Calculated properties

## Ta2Al [#63]
HSE results
V/N: 17.2 Å^3/atom

## InBN2 [#115]
SevenNet-l3i5+D3(BJ) (machine-learned potential) results
bulk modulus K: 205 GPa

## Na2YInO4 [#10]
SevenNet-l3i5 (machine-learned potential) results
bulk modulus K: 84 GPa

## Y3Ga2InN6 [#12]
r2SCAN+D3(BJ)-ATM results
lowest zone-centre optic mode frequency (negative when imaginary): -309.9 cm-1

## HgAlSeI [P3m1]
BEEF-vdW results
remark: without LO-TO splitting
maximum zone-center phonon frequency (no LO-TO splitting): 428 cm-1

## A15 V3Ga
r²SCAN results
E_form: -0.22 eV/atom

## Ga2AsPSe6Te2 [#1]
GGA-PBEsol results
electron effective mass m*: 0.83 m0

## IrGaAl2 [#63]
GGA-PBEsol results
E_form: -0.52 eV/atom